Calculated properties

Crystal & Symmetry & Functional & Result \\
\hline
C$_{16}$H$_{12}$F$_{3}$NO$_{2}$ & P$\bar{1}$, No. 2 & r²SCAN+rVV10 & cell volume per atom 9.9 Å³/atom \\
Cd2MnBr6 & P-31m & r²SCAN+U+rVV10 & m$_{e}$* (DOS) 0.32 m_0; electron effective density of states (Nc) at room temperature 4.6e+18 cm⁻³; CB1–CB2 separation within the CBM spin channel 0.61 eV; effective hole mass 3.6 m_0; density of states effective mass of holes 7.7 m_0; N$_{v}$ at room temperature 5.4e+20 cm⁻³ \\
Ba$_{2}$Cu$_{3}$Ge$_{5}$ & Ibam, No. 72 & r²SCAN & L* 77; a* 1; CIE b* 2; chroma C* 2 \\
CrCoRuSi & F$\bar{4}$3m, No. 216 & r²SCAN & N(E$_{F}$) 0.49 per eV per atom \\
La$_{7}$Bi & Fm$\bar{3}$m, No. 225 & r²SCAN & density of states at the Fermi level with spin-orbit coupling 1.00 per eV per atom \\
C$_{12}$H$_{12}$N$_{10}$O$_{10}$S$_{2}$Zn & P$\bar{1}$, No. 2 & r²SCAN+rVV10 & main component V$_{zz}$ of the EFG tensor at Zn 6.58 ×10²¹ V/m²; η of the EFG at Zn 0.08; size of the Zn NMR quadrupolar coupling C$_{Q}$ 19.4 MHz; Zn NQR frequency ν$_{NQR}$ (highest line) 5.82 MHz; main component V$_{zz}$ of the EFG tensor at S -7.52 ×10²¹ V/m²; η of the EFG at S 0.44 \\
LiIn$_{2}$TiCl$_{6}$ & P$\bar{1}$, No. 2 & r²SCAN+U & m$_{e}$* (DOS) 4.9 m_0; electron effective density of states (Nc) at room temperature 2.8e+20 cm⁻³; CB1–CB2 separation within the CBM spin channel 0.02 eV; effective hole mass 4.5 m_0; density of states effective mass of holes 4.6 m_0; N$_{v}$ at room temperature 2.5e+20 cm⁻³ \\
Fe2P2U & I4/mmm & r²SCAN & site-projected magnetic moment of U -2.14 μ_B; site-projected magnetic moment of Fe 1.86 μ_B \\